[HSE06] Ta3Si (I-4): calculated band gap = 0.0 eV [experiment: Ta3Si (A15, Pm-3n): band gap = 0 eV (a metal, no gap)]
[PBE0-1/3] Ca2PtO4 (Cmmm): calculated band gap = 4.7 eV
[PBEsol] BaPtN (P42/mmc), +6.75% shear strain between [100] and [001]: calculated band gap = 0.0 eV
[HSE06] ScYSe3 (P21/m), on the lattice of ScBiSe3: calculated band gap = 2.0 eV
[revM11] Cu4ZrSnS6 (Cm): calculated band gap = 5.8 eV
[HSE06+D3] C7H5NO5 (P-1): calculated band gap = 3.6 eV
[MN15-L] TaSi3C4 (Amm2): calculated band gap = 0.0 eV
[MN15-L] Ag3AlGa2S6 (P31m), P31m order with 67% unlike pairs: calculated band gap = 1.9 eV